Calculations on wurtzite GaN with Ca on 25% of the cation sites and Nb on 12.5% of the cation sites (stress-free, one quasi-random Ga30Ca12Nb6N48 cell) with r2SCAN+rVV10 (remark: not checked against measurements) yield a static permittivity perpendicular to c (at fixed strain) of 12.61 and a static permittivity along c (at fixed strain) of 15.22.

With r2SCAN, we obtain for wurtzite ZnO with Ca on 25% of the cation sites ((0001) film at +2% biaxial strain, one quasi-random Zn36Ca12O48 cell) (remark: not checked against measurements) a static permittivity perpendicular to c (at fixed strain) of 8.90 and a static permittivity along c (at fixed strain) of 11.25.

Calculations on wurtzite-type ZnS with cadmium substituted on 16.7% of the cation sites (stress-free, Zn40Cd8S48 SQS supercell, one configuration) with r2SCAN+rVV10 (remark: not checked against measurements) yield a static permittivity perpendicular to c (at fixed strain) of 8.33, a static permittivity along c (at fixed strain) of 8.82, an optical permittivity perpendicular to c of 5.42 and an optical permittivity along c of 5.53.

With LDA, we obtain for wurtzite ZnO with Sn on 2.08% of the cation sites and compensating vacancies on 2.08% of the cation sites (stress-free, one quasi-random Zn46SnO48 cell) (remark: not checked against measurements; the gap is narrow, which makes responses unsure) a static permittivity perpendicular to c (at fixed strain) of 9.76 and a static permittivity along c (at fixed strain) of 10.50.